Calculated properties

DFT-PBEsol predicts that rock salt CdS in Fm-3m, cubic (+1% biaxial strain in the (001) plane) has a strain energy of 1.696 meV/atom and an average in-plane stress (tensile positive) of 1.476 GPa.
PET-MAD-S 1.6 (machine-learned potential) gives MgZrNi2 in Fm-3m (+2.25% shear strain between [001] and [110]) a strain energy of 1.175 meV/atom and a shearing stress (τ) of 1.140 GPa.
DFT-r2SCAN predicts that Zn3CdSSe2Te in P1, triclinic (+0.8% uniaxial strain along [001]) has a strain energy of 0.337 meV/atom and an applied uniaxial stress (σ > 0 for tension) of 0.548 GPa.
r2SCAN+D3(BJ) gives wurtzite ZnTe in P63mc, hexagonal (+4.5% uniaxial strain along [0001]) a strain energy of 15.25 meV/atom and an applied uniaxial stress (σ > 0 for tension) of 4.062 GPa.
r2SCAN+rVV10 predicts that LaAgMo2O8 in I-4, tetragonal (+1.5% biaxial strain in the (001) plane) has a strain energy of 2.776 meV/atom and an average in-plane stress (tensile positive) of 2.111 GPa.
DFT-r2SCAN predicts that KNaTeBr6 in P312, trigonal (-0.5% uniaxial strain along [11-20]) has a strain energy of 0.028 meV/atom and an applied uniaxial stress (σ > 0 for tension) of -0.049 GPa.
MACE-MPA-0 (machine-learned potential) gives CdZnIn4O8 in R3m, rhombohedral (+1.6% biaxial strain in the (0001) plane) a strain energy of 5.022 meV/atom and an average in-plane stress (tensile positive) of 3.564 GPa.
MACE-MPA-0+D3(BJ) (machine-learned potential) gives wolframite-type ScNbO4 in P2/c (+2% uniaxial strain along [001], other dimensions held) a strain energy of 4.065 meV/atom and an applied uniaxial stress (σ > 0 for tension) of 5.455 GPa.
DFT-PBEsol predicts that Al3NPAs in P3m1 (+1% uniaxial strain along [1-100]) has a strain energy of 0.304 meV/atom and an applied uniaxial stress (σ > 0 for tension) of 0.718 GPa.
PET-MAD-S 1.6 (machine-learned potential) predicts that BaSe3 in P-421m, tetragonal (+3.6% uniaxial strain along [100], other dimensions held) has a strain energy of 6.032 meV/atom and an applied uniaxial stress (σ > 0 for tension) of 1.755 GPa.
DFT-PBEsol gives AlGe2Sb in I-42d, tetragonal (+1.6% biaxial strain in the (001) plane, other dimensions held) a strain energy of 5.212 meV/atom and an average in-plane stress (tensile positive) of 1.887 GPa.
r2SCAN+SOC predicts that InSn in P4/mmm, tetragonal (+2% uniaxial strain along [100], other dimensions held) (remark: doubtful) has a strain energy of 2.858 meV/atom.
rev-vdW-DF2 predicts that NbAs2 in C2/m (+3% biaxial strain in the (100) plane) has a strain energy of 23.07 meV/atom and an average in-plane stress (tensile positive) of 6.359 GPa.
DFT-PBEsol gives BeGaAlSe4 in I-4, tetragonal (-1.6% biaxial strain in the (001) plane) a strain energy of 2.792 meV/atom and an average in-plane stress (tensile positive) of -1.310 GPa.
DFT-PBEsol gives KMgPCl6 in P312, trigonal (+2.4% biaxial strain in the (10-10) plane) a strain energy of 2.709 meV/atom and an average in-plane stress (tensile positive) of 0.653 GPa.
TM predicts that GeSiC2 in P-4m2 (+2.4% biaxial strain in the (001) plane) has a strain energy of 11.95 meV/atom and an average in-plane stress (tensile positive) of 8.233 GPa.